compound; space group; system; functional; remark; E_vac − E_VBM [eV]
Hf3S5Te; -; 2D slab; HSE06; -; 6.39
MoSeTe; P63mc; sheet, 3 layers; HSE06; doubtful: the run may have ended in a false, metastable or unconverged electronic or spin state; 3.68
tolbachite (Cl2Cu); -; 2D slab, 2 layers; PBE+D3(BJ); -; 6.59
SSe7W4; -; 2D slab; PBE; doubtful; 5.07
Ca2S3SeZn2(11-20); #156; 8.3 Å film; LDA; -; 5.41
Pb2SnSe2Te; I4/mmm; (110) surface, 9.2 Å film; r²SCAN; -; 3.99
SnSi3; P3m1; (11-20) surface, 8.0 Å film, hydrogen-capped; PBEsol; -; 4.75
tin zinc telluride (SnZnTe2); #160; 2D slab, 2 layers; rev-vdW-DF2; doubtful; 4.32
GeMgN2(11-20); #156; 9.6 Å film; PBE; -; 4.82
BiSbSeTe2; -; 2D slab; PBE+D3(BJ); doubtful; 5.17
BiInBr6; -; neutral Bi-on-In antisite in a sheet, under +2.4% of biaxial strain in its plane, 32-atom cell; HSE06; -; 7.80
Al4Ga2Se5Te; -; 2D slab; r²SCAN; doubtful; 6.25